Simulation summary

1. clean GaN (10-10), reaction Ge (adatom) + Ga (top layer) → Ge (top layer) + Ga (adatom) (an adatom's exchange into the top layer), 1.32 nm² surface cell: transition-state theory on r2SCAN+rVV10 (remark: not checked against measurements) log10 of the rate constant in s⁻¹ at 700 °C 6.4, log10 of the rate constant in s⁻¹ at 900 °C 7.4, log10 of the rate constant in s⁻¹ at 1100 °C 8.2
2. beta-Si3N4 (0001) surface, 6.0 NH2/nm² + 6.0 NH/nm², reaction N-H* + N-SiH(NMe2)2* → (N)2SiH(NMe2)* + HNMe2 (later ligand exchange; following N-H* + SiH(NMe2)3 → N-SiH(NMe2)2* + HNMe2; the grafted Si is bonded to one NH of the surface), 1.50 nm² surface cell: transition-state theory on ωB97M-V//r2SCAN+rVV10 (remark: r2SCAN+rVV10 missed its lab check on barriers; a lower path may exist; may be largely strain) log10 of the rate constant in s⁻¹ at 100 °C -20.6, log10 of the rate constant in s⁻¹ at 200 °C -13.7, log10 of the rate constant in s⁻¹ at 300 °C -9.2, log10 of the rate constant in s⁻¹ at 400 °C -6.1
3. H-covered (0001) surface of InN, reaction Mg(C5H5)2(g) + H* → MgC5H5* + C5H6(g) (exchange with a surface group; the molecule's C atom bonds to the surface group's H atom, and the rest of the molecule stays on the surface) at a surface In atom, H adatoms at 0.75 per surface atom, 1.30 nm² cell: transition-state theory on rev-vdW-DF2//r2SCAN+rVV10 (remark: not checked against measurements) log10 of the rate coefficient in s⁻¹ for the barrier crossing out of an intermediate at 400 °C 5.5, log10 of the rate coefficient in s⁻¹ for the barrier crossing out of an intermediate at 550 °C 6.9, log10 of the rate coefficient in s⁻¹ for the barrier crossing out of an intermediate at 700 °C 8.0
4. otherwise clean Si(001)-2×1, reaction SiH2* → SiH* + H* (decomposition of an adsorbed fragment; the group's H moves to a surface Si atom that is two bonds from its site) bridging the two atoms of one dimer (Si and Ge), 2.36 nm² cell: transition-state theory on rev-vdW-DF2//r2SCAN+rVV10 (remark: r2SCAN+rVV10 missed its lab check on barriers; the path was followed in a higher electronic state) log10 of the rate constant in s⁻¹ at 400 °C 6.6, log10 of the rate constant in s⁻¹ at 600 °C 8.1, log10 of the rate constant in s⁻¹ at 800 °C 9.1, log10 of the rate constant in s⁻¹ at 1000 °C 9.7
5. H-terminated Si(001)-(2×1) under +3.0% in-plane strain, reaction PH3(g) + H* → PH2* + H2(g) (exchange with a surface group; the two bonds swap partners) at a surface Si atom, 2.51 nm² surface cell: transition-state theory on ωB97M-V//r2SCAN+rVV10 (remark: not checked against measurements) log10 k (s⁻¹) for barrier crossing from the adsorbed state, 800 °C 0.1
6. α-cristobalite SiO2(101) with single silanols (one OH per surface Si) at 4.9 per nm², reaction O-AlMe(OiPr)* + O3 → O-Al(OiPr)(CH2-OOOH)* (oxidant's insertion; following O-H* + AlMe2(OiPr) → O-AlMe(OiPr)* + CH4; the grafted Al is bonded to one O and one OH of the surface), 1.63 nm² surface cell: transition-state theory on HSE06-D3(BJ)//r2SCAN+rVV10 (remark: not checked against measurements; one determinant describes ozone poorly) log10 k (s⁻¹) for barrier crossing from the adsorbed state, 300 °C 7.6, log10 k (s⁻¹) for barrier crossing from the adsorbed state, 400 °C 8.2
7. 2×1 reconstruction of the clean Si(001) surface, reaction AsH3(g) → AsH2* + H* (dissociative adsorption; AsH2 goes to the Ga atom and H to the Si atom) at the two atoms of one dimer (bare Si and bare Ga), 2.36 nm² surface cell: transition-state theory on RPBE//r2SCAN+rVV10 (remark: r2SCAN+rVV10 missed its lab check on barriers; a lower path may exist; the adsorbed state is at another site) log10 k (s⁻¹) for barrier crossing from the adsorbed state, 400 °C 7.6, log10 k (s⁻¹) for barrier crossing from the adsorbed state, 600 °C 8.9, log10 k (s⁻¹) for barrier crossing from the adsorbed state, 800 °C 9.7
8. clean GaAs(110), reaction N (adatom) + As (top layer) → N (top layer) + As (adatom) (an adatom's exchange into the top layer), 1.35 nm² cell: transition-state theory on RPBE//r2SCAN+rVV10 (remark: not checked against measurements) log10 of the rate coefficient in s⁻¹ for the barrier crossing out of an intermediate at 400 °C 3.9, log10 of the rate coefficient in s⁻¹ for the barrier crossing out of an intermediate at 550 °C 5.5, log10 of the rate coefficient in s⁻¹ for the barrier crossing out of an intermediate at 700 °C 6.6